When an O atom (bonded to 3 In; 3.80 Å from the defect) at an O vacancy holding two H (charge 0; as two H on metals; the missing O was bonded to 2 In and 1 Ga; nearest metals Ga at 1.9 Å, In at 2.0 Å, In at 2.1 Å, In at 3.4 Å and In at 3.8 Å) in amorphous In-Ga-O with In:Ga = 2:1 is calculated with r²SCAN (remark: such values missed their lab check; a learned potential made the glass; the structure isn't a minimum in HSE06; includes a lasting rearrangement of the glass), the quadrupole coupling C_Q of ¹⁷O is 5.50 MHz and the field-gradient asymmetry η is 0.52. When an O atom (bonded to 2 In and 2 Zn; 3.57 Å from the defect) at interstitial H (charge +1; as a hydroxyl; nearest metals Zn at 2.3 Å, Zn at 2.4 Å, Zn at 2.8 Å, Zn at 2.8 Å and Zn at 2.8 Å) in amorphous In-Zn-O with In:Zn = 1:5 is calculated with LAK on r2SCAN geometries (remark: such values missed their lab check; a learned potential made the glass), the quadrupole coupling C_Q of ¹⁷O is 1.76 MHz.